Simulation summary

LDA predicts that the (010) surface of Al2GeSiO7 (space group Cm) (11.8 Å film) has a conduction band minimum below the vacuum level of 4.45 eV.

PBE+D3(BJ) predicts that a 2D sheet of PtS2 (space group No. 164) (3 layers thick) has a conduction band minimum below the vacuum level of 4.81 eV.

LDA gives the (110) surface of zinc-blende GaSb (space group F-43m) (4.4 Å film) a conduction band minimum below the vacuum level of 4.20 eV. When it is measured, the electron affinity is 4.06 eV (single crystal, (110) face, photoelectric threshold minus gap).

PBE0@PBE gives the (11-20) face of MgZnO2 (space group No. 160) (9.7 Å thick film) a conduction band minimum below the vacuum level of 3.02 eV.